{"compound": "Co(C₂H₄O₇P₂)(H₂O)₄²⁻ (aq)", "system": "octahedral, quartet, ligand bound by 2 phosphoryl O, protonated at alcohol O; ligand, in any protonation state: 1-hydroxyethane-1,1-diphosphonate", "method": "B3LYP-D4/C-PCM with no outer waters", "shortest bond length from Co to the ligand's phosphoryl O [Å]": 2.049, "longest bond length from Co to the ligand's phosphoryl O [Å]": 2.057, "shortest bond length from Co to water [Å]": 2.164, "longest bond length from Co to water [Å]": 2.190}